First-principles data

We ran rev-vdW-DF2 on cyclo[CH2CH2CH2CH2CHCH]* → cyclo[CH2CH2CH2CHCHCH]* + H* on Mo(321) (remark: this method missed its lab check) and found that its transition-state energy relative to the adsorbed reactant is 0.30 eV and its apparent activation barrier, referenced to the gas-phase reactant is -1.61 eV.

We ran RPBE//rev-vdW-DF2 on the reaction NH3* → NH2* + H* on Ru(0001) precovered with 0.6 cymene per nm² (1.59 nm² cell, cymene: p-cymene) and found that its transition-state energy relative to the adsorbed reactant is 1.30 eV and its Ea,rev (from separately adsorbed products) is 1.34 eV.